* Sr2Pd5Cu5 (Pmmm): DFT (r2SCAN) Sr 4d partial density of states at the Fermi level per eV per Sr atom 0.13, Pd 4d partial density of states at the Fermi level per eV per Pd atom 0.18, Cu 3d partial density of states at the Fermi level per eV per Cu atom 0.073